First-principles data

(101) rutile-type SiO2 surface, 9.0 Å thick layer by r²SCAN+D3(BJ) => E_vac − E_CBM 2.33 eV; vs expt.: SiO2 (phase not stated): electron affinity 0.9 eV
ZnSnAsSb (Cc), (010) surface, 12.9 Å film by PBEsol => E_vac − E_CBM 4.48 eV
AgCoF4 (Cmmm), (010) surface, 3.6 Å film by r²SCAN+rVV10 (remark: not the ground state) => E_vac − E_CBM 6.66 eV
(100) NaIO3 surface (Pnma), 9.6 Å thick layer by SCAN+rVV10 => E_vac − E_CBM 3.24 eV
(11-20) ScRbTe2 surface (R-3m), 6.4 Å thick layer by r2SCAN => E_vac − E_CBM 3.13 eV
BaBiBO4 (C2/m), (110) surface, 9.5 Å film by PBEsol => E_vac − E_CBM 2.76 eV
(110) vacancy-ordered double perovskite PdRb2Br6 surface, 10.9 Å thick layer by HSE06 => E_vac − E_CBM 5.44 eV
Ag2GaBS4 (I-4), (100) surface, 13.7 Å film by HSE06 => E_vac − E_CBM 4.13 eV